NiAgSnSb (Pmn21) by GGA-PBE => V/N 20.0 Å³ per atom
LaYRu6Si4 (Pmmm), -2% isotropic strain within the (010) plane by PET-OMat-S (machine-learned potential) => V/N 16.2 Å³ per atom